H_S point defect in suspended monolayer 1T-SnS2 / HSE06 hybrid DFT (remark: not checked against measurements) / charge-neutral formation energy with respect to H2 gas and α-sulfur: 2.17 eV
reaction Mo((CH3)3CN)2Cl* → Mo((CH3)3CN)2* + Cl* on Mo(110) / harmonic transition-state theory on optB88-vdW//rev-vdW-DF2 (remark: the same calculation in rev-vdW-DF2 missed its lab check on barriers; a ligand is bound by another atom than usual; the barrier may be too low, as DFT didn't follow the whole path) / lg(k_rev/s⁻¹) at 300 °C, site-normalised, unit coverages: 2.7
second transition state in the aqueous cleavage of the Si-O bond of Si(OH)3-OCH3 (a cluster model of deposited SiO2) by OH⁻, 3 further explicit waters, etchant at 1 mol/L, associative path; at this point: Si-O breaks / B3LYP-D4/C-PCM / r(Si–O_leaving): 2.402 Å / imaginary frequency magnitude: 130 cm-1
gaseous pentamethylcyclopentadiene (C5Me5H), C atom (bonded to 3 H and C; C-C 1.53 Å), isolated molecule / RPBE ΔSCF on r²SCAN+rVV10 geometries / vacuum-referenced C 1s core-level binding energy calibrated against one experimental peak: 290.22 eV / C 1s CLS relative to C coordinated to 4 H in an isolated CH4 molecule: -0.62 eV
elementary step CH3NHC* → CH2NHC* + H* on the Ni-terminated (100) surface of δ-Ni2Si (axes b < a < c) / optB88-vdW//rev-vdW-DF2 (remark: not checked against measurements) / reaction energy E_rxn, non-interacting separate adsorbates: 0.65 eV
Sb on the Si site at the Σ11 (113)[1-10] symmetric tilt grain boundary in fluorite CoSi2, one solute atom per 0.94 nm² / RPBE (remark: not checked against measurements) / segregation energy at the most stable site, relative to a substitutional site in bulk CoSi2 (negative = favorable segregation): -0.64 eV
metal–insulator–metal stack of o-Hf0.5Zr0.5O2 and two W(001) contacts, enriched in oxygen by 6.0 atoms per nm², W atom (bonded to 1 O at 2.02 Å and 9 W at 2.57 to 3.42 Å; in the electrode's outer plane that the polarization points towards) in a stack / PBEsol ΔSCF on r²SCAN geometries (remark: atoms' shifts narrowly missed their lab check; one small model of the interface; the stack has a lower, rebuilt form) / W 4f7/2 core-level binding energy referenced to E_F and calibrated against one experimental peak: 31.02 eV / ΔE_B(W 4f) relative to the mean line inside the electrode: -0.03 eV / initial-state shift ΔE_B of the W 4f level relative to its mean in the interior of the electrode: 0.20 eV / final-state (screening) contribution to the W 4f binding-energy shift, referenced to the electrode-interior average: -0.23 eV
SiO2 on (001)-oriented Si, Si atom (bonded to 1 O at 1.64 Å and 3 Si at 2.34 to 2.43 Å; bonded to the added O; 0.7 Å into the Si from the interface) at a Si dangling bond (backed by three Si, a model of the Pb1 centre) with added OH (charge 0; 0.5 Å into the amorphous SiO2 from the interface) in a stack / PBEsol ΔSCF on HSE06 geometries (remark: atoms' shifts narrowly missed their lab check; one small model of the interface; the frozen core made Si's shifts 12% too large in test molecules) / Si 2p binding energy minus its mean over interior atoms of the silicon without the defect: 0.74 eV / initial-state contribution to the Si 2p core-level shift relative to the mean line position inside the defect-free Si: 0.30 eV / Si 2p BE shift due to core-hole screening, relative to the mean line inside the Si in the absence of the defect: 0.44 eV
polar Pca2₁ phase of ZrO2 with 12.5 cat.% Ce, stress-free, one quasi-random Zr28Ce4O64 cell, uniform polarization reversal with the polar and spacer layers swapping roles / r²SCAN+rVV10 (remark: this method missed its lab check; real films switch at far lower fields) / forward intrinsic coercive field (maximum-slope estimate from the switching path): 7.0 MV/cm / backward intrinsic coercive field (maximum-slope estimate from the switching path): 6.1 MV/cm
Ti(0001)-supported Bi2 cluster, lowest form found, unreacted with the surface / RPBE (remark: the same calculation in r2SCAN+rVV10 missed its lab check; the slab's magnetism may be an artefact) / energy per atom to break the cluster up completely into isolated adatoms on the surface: 0.02 eV / single-atom removal energy, referenced to an isolated adatom on the surface: 0.04 eV / cohesive energy per atom of the adsorbed cluster, including its bonding to the surface, vs. free atoms (positive = bound): 3.62 eV
Zn/Zr co-doped zinc-blende GaN (16.7% Zn and 16.7% Zr, as fractions of cation sites), stress-free, one quasi-random Ga32Zn8Zr8N48 cell / HSE06 on r²SCAN+rVV10 geometries (remark: this method missed its lab check) / computed E_g (counting any defect levels): 2.85 eV
magnesium oxide (space group Fm-3m), N dopant on an O site complexed with the H interstitial, charge 0, C3v symmetry, atom: the defect's H, with 1 N and 3 Mg as neighbours / r2SCAN meta-GGA / H···A distance (A = nearest acceptor faced by N–H, here O): 2.23 Å / N···O separation in the N–H···O contact with the nearest acceptor that the bond faces: 2.97 Å / N–H···O bond angle for the closest acceptor that N–H points towards: 130 deg
silicon (space group Fd-3m), ordered substitutional alloy with B occupying 1/32 of the Si sites, neutral Si31B cell of symmetry I-43m, in shear on (111) along [11-2], other stresses relaxed / DFT (PBEsol) (remark: not checked against measurements; earlier instabilities weren't tested) / ideal shear strength (first maximum of the true stress): 6.82 GPa / γ_eng at τ_peak: 28 % / ideal shear strength change (τ_alloy − τ_host)/τ_host: 1.8 %
RhF6/RhAl(110) with mixed Al/Rh termination / detailed balance with unit sticking on RPBE//rev-vdW-DF2 (remark: the same calculation in rev-vdW-DF2 missed its lab check on binding energies; some starts fell apart, so it may be short-lived) / lg(k_des/s⁻¹) at T = 200 °C: -30.2 / lg(k_des/s⁻¹) at T = 300 °C: -22.3 / lg(k_des/s⁻¹) at T = 400 °C: -16.7
amorphous indium gallium oxide with an atomic In:Ga ratio of 2:1, O atom (bonded to 3 In; 3.74 Å from the defect) at interstitial H (charge -1; as a hydroxyl; nearest metals Ga at 2.3 Å, In at 2.6 Å, Ga at 2.7 Å, In at 3.0 Å and Ga at 3.5 Å) / HSE06 on r²SCAN geometries (remark: such values missed their lab check; a learned potential made the glass; it may ionize in a larger cell; metals trap two of the electrons, and in HSE06 such forms are almost never as stable as charge +1; includes a lasting rearrangement of the glass; the sign means little, as η is near 1) / ¹⁷O QCC (C_Q): 5.32 MHz
amorphous SiO2 surface with 4.1 OH groups per nm², band of the O-H stretch of hydrogen-bonded OH bonded to Si (the highest in wavenumber of 3 such; one mode per cell) at the reacting site after the step O-H* + Hf(NEtMe)4 → O-Hf(NEtMe)3* + HNEtMe, 1.5 nm² cell / rev-vdW-DF2 (remark: such values missed their lab check in r2SCAN+rVV10; one small patch, and a learned potential made the glass; the product may have lower forms) / wave number (harmonic): 3273 cm-1
the gas-phase reaction ZrCp(NMe2)3 + NH3 → ZrCp(NH2)(NMe2)2 + HNMe2 / transition-state theory on ωB97M(2)//PBE0-D3(BJ) (remark: not checked against measurements; the barrier from the reactants' complex may be much higher) / log10 of the pseudo-first-order rate constant in s⁻¹ at 100 Pa of co-reactant and 200 °C: -1.8 / log10 of the pseudo-first-order rate constant in s⁻¹ at 100 Pa of co-reactant and 300 °C: -1.1 / log10 of the pseudo-first-order rate constant in s⁻¹ at 100 Pa of co-reactant and 400 °C: -0.7
tungsten trioxide (space group P2_1/c), Nb dopant on a W site / HSE06 hybrid DFT (remark: this charge state isn't settled) / shortest Nb–O separation, defect charge +3: 1.78 Å / displacement of Nb from the lattice site in charge state +3: 0.88 Å / shortest Nb–O separation, defect charge +2: 1.81 Å / displacement of Nb from the lattice site in charge state +2: 0.50 Å / shortest Nb–O separation, defect charge -1: 1.79 Å / displacement of Nb from the lattice site in charge state -1: 0.04 Å
an isolated pair of neutral Rh and Cd atoms, lowest electronic state found, positive if the Cd end is positive / scalar-relativistic r²SCAN / dipole moment at a separation of 2.4 Å: -0.27 D
N on O's site with added H near the interface of amorphous Al2O3 on bixbyite In2O3(001), 2.5 Å into the bixbyite In2O3 from interface 1 / HSE06 hybrid DFT (remark: one site in one model; a metastable level; the passivant doesn't stay bonded at the defect; its depth differs with its charge; this method missed its lab check) / (+2/+1) charge-transition level measured from the valence-band top of bixbyite In2O3: 0.54 eV
the gas-phase reaction cyclo[CH2CH2CH2CH2CHCH] → cyclo[CCHCH2CH2CH2CH] + H2 / ωB97M(2)//PBE0-D3(BJ) (remark: not checked against measurements) / enthalpy change for the reaction at 298 K: 300.3 kJ/mol
4-layer stack of BN in Ab Bc Ab Bc stacking, sites lettered from the bottom, anions in capitals / r²SCAN+rVV10 (remark: not checked against measurements) / valence-band maximum (VBM) at K vs. vacuum above the slab: -5.976 eV / contribution of layer 1 from the bottom to the valence band maximum: 97 % / contribution of layer 2 from the bottom to the valence band maximum: 0.00 % / contribution of layer 3 from the bottom to the valence band maximum: 3 % / contribution of layer 4 from the bottom to the valence band maximum: 0.00 % / CB edge position (M point) vs. top vacuum level: -1.035 eV
gas-phase dissociative electron attachment e⁻ + GaMe(NH3) → Ga(NH3)⁻ (as loosely held pieces) + CH3 / B2GP-PLYP-D3(BJ)//ωB97X-D3(BJ) (remark: not checked against measurements) / thermochemical threshold at 0 K: 2.57 eV
gas-phase fragmentation [AsOBr2]⁺ (rearranged structure) → [AsBr2]⁺ + O / ωB97M-V//ωB97X-D3(BJ) (remark: not checked against measurements) / energy of dissociation at 0 K: 2.77 eV
surface reaction C2H2(ads) → CHC(ads) + H(ads) on NiAl(110) (Al/Ni termination, Al precoverage 12.8 nm⁻²), 0.94 nm² cell / harmonic transition-state theory on RPBE//rev-vdW-DF2 (remark: an adsorbed state may be short-lived; the barrier may be too high, as the path starts above the reactants' lowest state) / lg(k_rev/s⁻¹) at 300 °C, site-normalised, unit coverages: 8.2
beta-silicon nitride, C dopant on a N site, on the N site with 3 Si neighbours at a mean 1.73 Å, net spin 0 μB at charge +1 and 1 μB at charge 0 / HISS + one-dimensional multiphonon theory with HSE06 coupling (remark: one vibration describes it poorly; other routes probably dominate; depends on where the coupling is taken; such values missed their lab check badly, and real capture can be far faster) / direct multiphonon-emission cross section for conduction-band electron capture at 300 K, q = +1: 1.9e-15 cm²
gas-phase dissociative ionization e⁻ + MeCpH → C5H5⁺ (SMILES [C]1=CC=CC1) + CH3 + 2 e⁻, parent molecule: 1-methylcyclopentadiene / ωB97M-V//ωB97X-D3(BJ) (remark: a ground state's spin is unsure) / thermochemical threshold at 0 K: 12.85 eV
interstitial O at the coincidence interface of B20 CoSi(001) with bcc Ta(110), most stable interstitial site, one solute atom per 1.15 nm², matched at 6:15 surface cells, rotated by 1°, Ta strained by 2.7% and -3.2% / r2SCAN meta-GGA (remark: not checked against measurements; an idealized interface, with no sites tried inside the Ta; may not be fully relaxed; the host has moments that may be an artifact; the interface was relaxed in a higher electronic state) / segregation energy relative to an interstitial site in bulk CoSi (negative = favourable): -5.10 eV
CH3C(CH2)NH/Cu(111) / rev-vdW-DF2 / q_ads (Bader): -0.32 e / work function change upon adsorption at one adsorbate per 0.9 nm²: -0.94 eV / maximum harmonic vibrational wavenumber of the adsorbate: 3372 cm-1
amorphous 5:1:3 indium-gallium-zinc oxide, 96 O atoms, defect-free, quenched sample 3 / HSE06 on r²SCAN geometries (remark: such values missed their lab check; a learned potential made the glass) / absolute oxygen-17 quadrupolar coupling C_Q averaged over all oxygen atoms: 3.07 MHz / mean absolute ¹⁷O C_Q of the 31 OM3 sites (M = metal): 4.51 MHz / mean absolute ¹⁷O C_Q of the 65 OM4 sites (M = metal): 2.38 MHz
gaseous Nb(OEt)5, name: pentaethoxoniobium / ωB97X-D3(BJ) / zero-point energy correction: 9.652 eV
polar orthorhombic HfO2 (space group 29) with cation-site Al at 12.5% and compensating O vacancies on 3.12% of the O sublattice, stress-free, one quasi-random Hf28Al4O62 cell / DFT (PBEsol) (remark: a more distorted form of the stress-free polar phase is lower) / orientationally averaged static dielectric constant, clamped cell: 24.6 / static dielectric constant along the long a axis at fixed strain: 19.7 / low-frequency dielectric constant along [010], clamped cell: 25.5 / low-frequency dielectric constant along [001], the polar axis, at constant strain: 28.7